Simulation summary

Ga8Pt6Ge (space group R-3), substitutional nickel on the platinum site, 1 in 12 by HSE06 → substitution energy 0.84 eV
InTi2 (space group Cmcm), substitutional magnesium on the indium site, 1 in 12 by HSE06 → substitution energy 1.10 eV
MoTi2Ge6 (space group C222), substitutional hafnium on the titanium site, 1 in 8 by HSE06 (remark: doubtful: it includes the strain energy of another functional's geometry) → substitution energy 0.10 eV
Nb2Zr3Ge3 (space group P6_3/mcm), substitutional indium on the germanium site, 1 in 12 by PBEsol → substitution energy 1.66 eV
AgBO2 (space group C2/m), Zn substituting for B, 1 in 8 by PBEsol+D3(BJ) (remark: doubtful: it includes the strain energy of another functional's geometry) → substitution energy 4.91 eV
WNbSi2C4 (space group P3m1), substitutional boron on the carbon site (next to 1 Si and 3 W), 1 in 16 by PBEsol → substitution energy 0.58 eV
Pb8SSe6Te (space group Cmmm), substitutional phosphorus on the selenium site (site 2 of 2), 1 in 12 by r2SCAN+rVV10 → substitution energy 1.95 eV
pyrite-type SnO2 (space group Pa-3), Co substituting for Sn, 1 in 8 by PBEsol (remark: doubtful) → substitution energy 3.70 eV
Au6MgBa2Si (space group R-3m), substitutional silver on the gold site, 1 in 18 by r2SCAN+SOC (remark: doubtful: it includes the strain energy of another functional's geometry) → substitution energy 0.64 eV
Cd4S3Se (space group P-4m2), Bi substituting for Cd (next to 2 S and 2 Se), 1 in 16 by r2SCAN+rVV10+SOC → substitution energy 2.46 eV
Pt2MoSi3 (space group Pmc2_1), substitutional vanadium on the molybdenum site, 1 in 4 by PBEsol → substitution energy 0.00 eV
ordered AuIn0.5Al1.5 (space group P-4m2), substitutional germanium on the indium site, 1 in 4 by PBEsol → substitution energy 0.29 eV
ordered NbAs0.25P0.75 (space group Pm), substitutional lead on the arsenic site (site 2 of 2), 1 in 4 by HSE06 (remark: doubtful: it includes the strain energy of another functional's geometry) → substitution energy 3.88 eV
GaTi6Si (space group P-6m2), substitutional aluminum on the silicon site, 1 in 6 by r2SCAN → substitution energy 0.74 eV
Sn3In3Se8 (space group R-3m), substitutional chlorine on the selenium site (next to 1 In and 3 Sn), 1 in 16 by PBEsol → substitution energy -1.32 eV
Ga2In3P2Sb3 (space group C2), substitutional nickel on the gallium site, 1 in 6 by optPBE-vdW (remark: doubtful: it includes the strain energy of another functional's geometry) → substitution energy 1.16 eV
InAlTe3 (space group R3m), Ge substituting for Al, 1 in 7 by LDA (remark: doubtful: it includes the strain energy of another functional's geometry) → substitution energy 0.88 eV
kesterite SnCu2BeSe4, substitutional lead on the tin site, 1 in 4 by PET-OMat-S (machine-learned potential) → substitution energy 0.54 eV
MoN2 (space group P-6m2), As substituting for N, 1 in 36 by vdW-DF2 → substitution energy 3.58 eV
Sc4Ge2O (space group I4/mmm), substitutional aluminum on the germanium site, 1 in 10 by r2SCAN → substitution energy 1.38 eV
Zn2IrSr (space group P6_3/mmc), substitutional gold on the zinc site, 1 in 16 by r2SCAN+SOC (remark: doubtful: it includes the strain energy of another functional's geometry) → substitution energy 0.00 eV
In2Cu3Pd3 (space group Pmmm), substitutional lead on the indium site, 1 in 8 by r2SCAN+SOC (remark: doubtful: it includes the strain energy of another functional's geometry) → substitution energy 1.20 eV
Fe4NbTi (space group F-43m), substitutional cobalt on the iron site, 1 in 16 by r2SCAN (remark: doubtful) → substitution energy -0.08 eV
MgSiO3 ilmenite, substitutional platinum on the silicon site, 1 in 8 by HSE06 → substitution energy 7.38 eV
NbPtSi (space group Pnma), Ag substituting for Pt, 1 in 8 by TM (remark: doubtful: it includes the strain energy of another functional's geometry) → substitution energy 2.08 eV
Cu3Au5 (space group Cmmm), substitutional cadmium on the gold site (site 1 of 3), 1 in 20 by optB88-vdW (remark: doubtful: it includes the strain energy of another functional's geometry) → substitution energy -0.33 eV
Hf3Ge2 (space group P4/mbm), substitutional cadmium on the germanium site, 1 in 12 by HSE06 → substitution energy 2.66 eV
CsCl-type CuPd, substitutional silicon on the palladium site, 1 in 16 by PBEsol → substitution energy -0.91 eV
Al3CuAg3 (space group I4mm), substitutional lead on the silver site (next to 4 Ag, 5 Al and 4 Cu), 1 in 15 by PBEsol → substitution energy 1.64 eV
D022 VPt3 (space group I4/mmm), Sc substituting for Pt (site 2 of 2), 1 in 27 by r2SCAN → substitution energy -1.64 eV
Bi2ZnBa2 (space group C2/c), substitutional indium on the zinc site, 1 in 6 by r2SCAN → substitution energy 0.46 eV
Cr3Si (space group Pm-3n), Nb substituting for Cr, 1 in 24 by HSE06 → substitution energy -0.55 eV